formula & space group & case & theory & remark & result \\
\hline
gas-phase dissociative electron attachment e⁻ + SnH(OMe) → Sn(OMe) + H⁻ & - & - & r2SCAN-D4//ωB97X-D3(BJ) & not checked against measurements & thermochemical threshold Eth(0 K) 1.93 eV \\
SiHCl3 on the (111) surface of molybdenum & - & - & RPBE//rev-vdW-DF2 & the same calculation in rev-vdW-DF2 missed its lab check; some starts fell apart, so it may be short-lived & adsorption energy E_ads (negative = bound) 0.19 eV; ΔEf (vs. HCl(g), SiH4(g), H2(g)) -1.95 eV \\
the second transition state in the aqueous cleavage of the Si-N bond of SiF-NH at a corner of the cage Si4(NH)6, whose other corners bear H (a cluster model of silicon nitride) by F⁻ & - & 3 further explicit waters, etchant at 1 mol/L, associative path; at this point: H transfer & ωB97M-V/SMD//B3LYP-D4 & - & Wiberg bond index (WBI) for the Si-N bond to the departing group 0.48; q_IAO(central Si) 1.83 e; IAO charge on the leaving N -1.04 e \\
gas-phase dissociation GeMe3Et → GeMe3 + C2H5 & - & - & PBE0-D3(BJ)//ωB97X-D3(BJ) & not checked against measurements & bond cleavage energy at 0 K 3.15 eV \\
gaseous BiOF & - & name: fluorooxobismuth & ωB97M-V without VV10//ωB97X-D3(BJ) & not checked against measurements & mean static electronic polarizability ⟨α⟩ 6.23 Å³ \\
gas-phase dissociative ionization e⁻ + SiMe2Et → SiMeEt⁺ + CH3 + 2 e⁻ & - & - & r2SCAN-D4//ωB97X-D3(BJ) & not checked against measurements & thermochemical threshold Eth(0 K) 10.15 eV \\
rutile-phase TiO2 containing 1 Ta in place of Ti and 1 N in place of O per 8 formula units & - & Cm symmetry, lowest in energy of the configurations tested, zero-stress cell, axes as in ideal rutile (a ≤ b), single domain at constant strain and 0 K & PBEsol & the same calculation in r2SCAN+rVV10 missed its lab check; the cell is polar, so this may be a frozen ferroelectric's response; undoped rutile TiO2 comes out much too soft & mean zero-frequency dielectric permittivity ε(0) 191; static dielectric tensor component εaa 168; total (electronic + ionic) dielectric constant along b 168; c-axis static κ 236 \\
RuSi & Pm-3m & chlorine in an interstitial position & PBEsol + defect scattering theory & not checked against measurements; may not be converged with the cell's size & specific residual resistivity (dilute limit) 23.2 μΩ cm per at.% \\